Computed values

compound	system	method	remark	effective correlation energy U (charge +1) [eV]
interstitial C atom close to the interface between SiO₂ and 4H-SiC(112̄0)	1.3 Å into the amorphous SiO2 from interface 2, bonded to 1 C + 1 H + 1 O + 1 Si at charge +2, bonded to 1 O + 2 Si at charge -2	TASK	one site in one model; the defect moves or rebonds away from this site; the same calculation in HSE06 missed its lab check	-0.73